At the DFT-r2SCAN level, HfZrRh₂Sb₂ (space group R3m, rhombohedral) (remark: without LO-TO splitting) shows a top optical phonon of 216 cm-1.
According to DFT-r2SCAN, GeF₃ (space group R3̄, rhombohedral) (remark: without LO-TO splitting) has a top optical phonon of 616 cm-1.